Computed values

compound  space group  case  functional  result  lab value
LaMnAu2  P4/mmm  +1% biaxial strain in the (001) plane  DFT (PBE)  magnetic moment 1.03 μB/atom  -
delta-TiH2  Fm-3m  -2.4% uniaxial strain along [111]  DFT (r2SCAN)  density of states within about 0.2 eV of the Fermi level 0.447 states/eV per atom; mean Fermi velocity 2.184 10⁵ m/s; energy relative to the unstrained cell -1.972 meV/atom; uniaxial stress, positive in tension 1.110 GPa  -
CdZnGa4O8  F-43m  +3% uniaxial strain along [001]  DFT (PBEsol)  density 6.298 g/cm³; mean distance to the nearest neighbour 2.001 Å; shortest distance from Ga to its first shell of neighbours 1.978 Å; longest distance from Ga to its first shell of neighbours 2.070 Å; mean transverse strain -1.159 %  -
PbTiO2S  Amm2  -  DFT (PBE)  lattice constant a 4.940 Å; lattice constant b 5.719 Å; lattice constant c 5.790 Å; density 6.480 g/cm³; mean distance to the nearest neighbour 2.131 Å  -
hcp palladium  -  -  DFT (PBEsol)  mean Fermi velocity 2.508 10⁵ m/s; shear modulus (Hill average) 42.23 GPa; Young's modulus (Hill average) 118.5 GPa; elastic constant C11 274.0 GPa; elastic constant C12 194.4 GPa; elastic constant C13 146.1 GPa  Pd (Fm-3m): shear modulus = 44.1 GPa (polycrystal, 293 K); Pd (fcc, Fm-3m): Young's modulus = 123 GPa
Ni2PAs  C2/m  at 6 GPa  MACE-MPA-0 (machine-learned potential)  volume 13.0 Å³/atom  -
FeWSn2  P21  +0.8% biaxial strain in the (010) plane  DFT (PBE)  longest distance from W to its first shell of neighbours 3.079 Å; strain normal to the (010) plane -0.623 %  -
Mg5Zn3S8  R3m  at 10 GPa  DFT (PBE)  hole mass (harmonic mean over directions) 0.862 m_e  -